First-principles data

Sr2Pt3Ga4Ge (P-4m2); DFT (r2SCAN); reflectivity at 450 nm: 57 %; reflectivity at 550 nm: 67 %; reflectivity at 633 nm: 64 %; reflectivity at 650 nm: 65 %